DFT results

crystal  space group  system  theory  result
bismuth manganese selenide (BiMnSe3)  C2/m, #12  -  rev-vdW-DF2  volume 25 Å³/atom
tantalum nickel sulfide (Ta2NiS5)  -  nanosheet  DFT-PBEsol  E_vac − EF 5.5 eV
Si2GeSn  P-6m2, #187  -  DFT-PBEsol  a-axis lattice constant 4.053 Å; unit-cell edge length c 13.45 Å; ρ_calc 4.296 g/cm3; mean NN distance 2.454 Å; min. Si–1NN distance 2.381 Å; maximum first-shell Si–neighbour separation r_max 2.589 Å
cesium lead oxide (Cs2PbO3)  Cmc2_1, #36  [001] axis strained uniaxially by +2%  HSE03  calculated E_gap 2.4 eV